First-principles data

β-Ga2O3 in C2/m, Zn on Ga's site, in its lowest form at each charge by DFT-r2SCAN (remark: not checked against measurements) → relaxation volume at charge +1, Fermi level at the top of the valence band 4.5 Å³, relaxation volume in charge state +1 with the Fermi level at the conduction band minimum 11.8 Å³
m-HfO2, Lu_Hf, in its lowest form at each charge by DD-r2SCAN (remark: not checked against measurements) → relaxation volume at charge -1, Fermi level at the top of the valence band 6.0 Å³, relaxation volume in charge state -1 with the Fermi level at the conduction band minimum 4.7 Å³, change in formation energy per unit tensile biaxial strain in the (001) plane for charge state -1 with the Fermi level at the valence band maximum -123 meV/%, strain coefficient of the formation energy for uniaxial stress along [100], tension positive, charge state q = -1, EF = VBM -74 meV/%